DFT results

[binary-encounter-Bethe (BEB) theory on Hartree-Fock orbitals with an ωB97M-V threshold] gaseous ZrCl3(NSi2H6), name: trichloro(disilylamido)zirconium (remark: not checked against measurements; Hartree-Fock's electronic state may differ from DFT's): peak total electron-impact ionization cross section = 21.7 Å², electron energy at the peak of the ionization cross section = 71 eV
[binary-encounter-Bethe (BEB) theory on Hartree-Fock orbitals with an ωB97M-V threshold] gaseous TiCl, name: titanium monochloride (remark: not checked against measurements; Hartree-Fock's electronic state may differ from DFT's): peak total electron-impact ionization cross section = 7.60 Å², electron energy at the peak of the ionization cross section = 62 eV